Computed values

MoO2Cl2 adsorbed on a full inhibitor layer of HCOOH (bound by HCOOH + OH* → CHO2* + H2O; 4.1 per nm²) on amorphous SiO2 with 4.1×10¹⁴ OH/cm² (lateral cell area: 1.45 nm²) was studied in ωB97M-V//r2SCAN+rVV10 (remark: not checked against measurements; one patch of a glass that a learned potential made; the slab has a lower form), where its molecular adsorption energy (negative if bound) equals -1.00 eV.
tetragonal BaTiO3 (P4mm, No. 99) (tetragonal perovskite structure, in shear on (010) along [100], other stresses relaxed) was studied in DFT-PBEsol (remark: in r2SCAN the structure is unstable, or nearly so, even before it's strained), where its true shear stress (at 1.4% shear strain) equals 1.74 GPa, its true shear stress (at 3.5% shear strain) equals 4.35 GPa, its true shear stress (at 7% shear strain) equals 8.71 GPa, its true shear stress (at 10.5% shear strain) equals 13.1 GPa, its true shear stress (at 14% shear strain) equals 17.4 GPa and its true shear stress (at 17.5% shear strain) equals 21.4 GPa.